Computed values

Boltzmann equation in r2SCAN gives Pt2TiO6 [C2/m] (temperature: 300) a mean relative phonon linewidth at room temperature (r2SCAN) of 3.1 % and a proportion of κ_L due to wave-like phonon tunnelling at room temperature (Boltzmann equation, r2SCAN) of 2.43 %.